First-principles data

At the MGGAC level, the (001) surface of Ba4AgGe (space group C2/c) (9.2 Å film) shows a WF of 2.26 eV.
At the HSEsol level, Fe1 La2 O6 Sn1 (space group R-3, rhombohedral) (remark: not the ground state) shows a maximum atom-resolved spin moment of 3.589 μ_B.
At the r²SCAN level, Pt_Hg in Cu2 Hg1 Sn1 Te4 (space group I-42m, tetragonal) (1 out of 4) shows a unit-cell edge length a of 6.207 Å, a lattice parameter c of 12.33 Å, an average distance from the dopant site to its 4 nearest neighbors of 2.610 Å and a change in cell volume per atom of -1.979 %.
At the r²SCAN level, P_O (3-fold site) in tilasite (CaMgAsO4F) (P doping level: 12.5%) shows a total spin magnetic moment of the cell of 1 μ_B and a maximum atom-resolved spin moment of 0.406 μ_B.